formula & functional & result \\
\hline
I-42d AgGaTe2(101) on Cmcm CaSO4(001), fit 2 & r2SCAN+rVV10 & interface separation energy 0.182 J m⁻²; smallest cross-interface atomic separation 2.66 Å; interface dipole Δ 0.0368 eV \\
TiC(100) (Fm$\bar{3}$m) covered by NdTe(100) (Fm$\bar{3}$m) & r2SCAN+rVV10 & interface separation energy 1.18 J m⁻²; smallest cross-interface atomic separation 2.50 Å; CPD -1.10 eV \\
CoSi$_2$(111) (Fm$\bar{3}$m) covered by Bi$_2$Ru$_2$O$_7$(111) (Fd$\bar{3}$m) & r2SCAN+rVV10 & interface separation energy 3.06 J m⁻²; smallest cross-interface atomic separation 1.65 Å; CPD 0.277 eV \\
TeO$_3$(01$\bar{1}$2) (R$\bar{3}$c) covered by Ge$_2$Sb$_2$Te$_5$(0001) (P$\bar{3}$m1) & r2SCAN+rVV10 & interface separation energy 1.12 J m⁻²; smallest cross-interface atomic separation 1.96 Å; interface dipole Δ -4.13 eV \\
YInO$_3$(11$\bar{2}$0) (P6$_3$cm) covered by KMgF$_3$(110) (Pm$\bar{3}$m) & r2SCAN+rVV10 & interface separation energy 0.651 J m⁻²; smallest cross-interface atomic separation 2.14 Å; interface dipole Δ -0.104 eV \\
MgB$_4$(100) (Pnma) covered by Mg$_2$Si(111) (Fm$\bar{3}$m) & r2SCAN+rVV10 & interface separation energy 1.27 J m⁻²; smallest cross-interface atomic separation 2.51 Å \\
R-3m SrSn2As2(0001) on I4/mmm TiAl3(112) & r2SCAN+rVV10 & interface separation energy 1.05 J m⁻²; smallest cross-interface atomic separation 2.73 Å; CPD -0.296 eV \\
Pnma ZrPtGe(001) on P63/mmc Zr(10-11) & r2SCAN+rVV10 & interface separation energy 3.95 J m⁻²; smallest cross-interface atomic separation 2.61 Å; CPD 0.671 eV \\